First-principles data

## gas-phase reaction PdCp(allyl) + H2O → PdCp(OH) + propene
transition-state theory on r2SCAN-D4//PBE0-D3(BJ) results
remark: not checked against measurements; the saddle lies below the separated products; a ground state's spin is unsure; the products need a change of spin; the barrier from the reactants' complex may be much higher
log10 k_eff (s⁻¹) per molecule at 100 Pa co-reactant pressure and 200 °C: -6.3
log10 k_eff (s⁻¹) per molecule at 100 Pa co-reactant pressure and 300 °C: -4.7
log10 k_eff (s⁻¹) per molecule at 100 Pa co-reactant pressure and 400 °C: -3.6